Ga$_{5}$N$_{2}$As$_{3}$ (R3m) (on the lattice of Ga5N2P3) was studied in DFT (r2SCAN) (remark: without LO-TO splitting), where its maximum zone-center phonon frequency (no LO-TO splitting) equals 671 cm⁻¹.